Simulation summary

Compound & Space group & Case & Functional & Remark & Result \\
\hline
Ti₂Ge & I4/mmm & - & PBEsol & - & phonon resistivity ρ_ph perpendicular to c at T = 300 K 33.23 micro-ohm cm; ρ_ph(300 K) along c 45.05 micro-ohm cm; λ 0.479; electron mean free path λ (300 K) 3.398 nm \\
BaRaZrSnO₆ & F4̄3m & - & MS0 & - & m_e* 0.45 m_0 \\
K₂NaZnF₆ & Fm3̄m & - & SevenNet-0 (machine-learned potential) & without LO-TO splitting & highest phonon wavenumber at q = 0 (without LO–TO splitting) 402 cm^-1 \\
ZrVBr₆ & P3̄1m & at 3 GPa & LDA & - & maximum site-projected spin moment 2.137 μB \\
CaMnCoP₂ & I4̄m2 & - & r2SCAN & - & formation energy -0.82 eV atom⁻¹ \\
Ag₂ZrTeO₆ & R3 & - & PBEsol & doubtful & hole effective mass (harmonic mean over directions) 2.558 m_0 \\
CaClI & C2/m & +3% uniaxial strain along [001], other dimensions held & HISS & - & calculated minimum direct energy gap 5.798 eV \\
TiTaMo₆ & Amm2 & - & r2SCAN+SOC & - & calculated VBM–CBM gap 0.00 eV \\
Zr₃Se₄Te₂ & P3̄m1 & - & rVV10 & - & volume 27.9 Å³/atom \\
GaSbSe4 & P-42c & - & rVV10 & - & hole effective mass (harmonic mean over directions) 0.507 m_0; VRH shear modulus G 5.03 GPa; VRH Young's modulus 13.54 GPa; elastic constant C11 39.89 GPa; elastic constant C12 0.03 GPa \\
ScCu₂Ga₃ & P6/mmm & - & LDA & doubtful: it includes the strain energy of another functional's geometry & formation energy -0.30 eV atom⁻¹ \\
In4AlN3Sb2 & Cm & - & r2SCAN & - & calculated VBM–CBM gap 0.00 eV \\